{"formula": "GeCO₄", "sg": "P2", "xc": "PBE", "remark": "doubtful: it includes the strain energy of another functional's geometry", "formation enthalpy [eV/atom]": -1.14}
{"formula": "Cs₂Zn₃N₂S", "sg": "P6/mmm", "xc": "MACE-MPA-0 (machine-learned potential)", "formation enthalpy [eV/atom]": -0.10}
{"formula": "Gd₂FeRh₅C₂", "sg": "P4/mbm", "xc": "PBE+U", "formation enthalpy [eV/atom]": -0.16}
{"formula": "Li₄GeCS₆", "sg": "Cm", "xc": "PBE", "formation enthalpy [eV/atom]": -0.66}
{"formula": "TiMoN2", "sg": "P3m1", "xc": "SevenNet-l3i5 (machine-learned potential)", "formation enthalpy [eV/atom]": -0.86}
{"formula": "Mo₄InSe₈", "sg": "F4̄3m", "xc": "PET-OMat-S (machine-learned potential)", "formation enthalpy [eV/atom]": -0.57}
{"formula": "SrHfNi₂Sb₂", "sg": "R3m", "xc": "PBE", "formation enthalpy [eV/atom]": -0.64}
{"formula": "MgHfTa2O8", "sg": "C2", "xc": "PBEsol", "remark": "doubtful: it includes the strain energy of another functional's geometry", "formation enthalpy [eV/atom]": -3.12}